Computed values

## Co_W + H adatom pair in a suspended 2H-WSe₂ monolayer
HSE06 results
remark: such sites, shapes and spins missed their lab check
minimum Co–Se distance for defect charge -2: 2.30 Å
Bader charge on Co (q = -2): 0.41 e
minimum H–Se distance for defect charge -2: 1.49 Å
vertical height of H above the outermost atomic layer of the monolayer, charge state -2: 1.17 Å
Bader charge on H (q = -2): -0.13 e